Simulation summary

We ran HSE06 on a nearest-neighbor Y_Al–Mg_Al pair in AlN (charge 0, spin 1/2, about Cs symmetry, nucleus: N with 3 Al at 1.85 to 1.88 Å and 1 Y at 2.14 Å, 3.7 Å from the atom with the most spin, mean of 2 alike) and found that its isotropic hyperfine parameter A_iso of ¹⁴N is 0.70 MHz, its ¹⁴N dipolar HFCC A_dip (A∥ = A_iso + 2A_dip) is 1.16 MHz, its ¹⁴N NQCC is -1.05 MHz, its asymmetry parameter η is 0.06, its atomic spin population (Voronoi partitioning) is 0.021 electrons and its local s-channel spin population (PAW-sphere projection) is 0.001 electrons. We ran r2SCAN on HSE06 geometries on C on B's site next to a vacancy of B in BN (F-43m) (charge -1, spin 1/2, about Cs symmetry, nucleus: N with 4 B at 1.56 to 1.59 Å, 2.44 Å from the atom with the most spin, mean of 2 alike) (remark: in a test radical the isotropic part was over 25% off the all-electron value) and found that its isotropic hyperfine parameter A_iso of ¹⁴N is 8.40 MHz and its ¹⁴N dipolar HFCC A_dip (A∥ = A_iso + 2A_dip) is 2.57 MHz. We ran PBEsol on HSE06 geometries on In on Ga's site next to a vacancy of N in wurtzite GaN (P63mc) (charge 0, spin 1/2, about Cs symmetry, nucleus: N with 4 Ga at 1.94 to 1.96 Å, 1.95 Å from the atom with the most spin, mean of 2 alike) and found that its isotropic hyperfine parameter A_iso of ¹⁴N is 8.34 MHz, its ¹⁴N dipolar HFCC A_dip (A∥ = A_iso + 2A_dip) is 0.99 MHz, its ¹⁴N NQCC is 0.37 MHz and its atomic spin population (Voronoi partitioning) is 0.021 electrons. When a nearest-neighbor C_N–C_N pair in sinoite (Si₂N₂O) (charge 0, spin 1, about C1 symmetry, nucleus: N with 3 Si at 1.72 to 1.73 Å, 2.83 Å from the atom with the most spin) is calculated with r2SCAN on HSE06 geometries (remark: in a test radical the isotropic part was over 25% off the all-electron value), the isotropic hyperfine parameter A_iso of ¹⁴N is 4.28 MHz and the ¹⁴N dipolar HFCC A_dip (A∥ = A_iso + 2A_dip) is 0.93 MHz.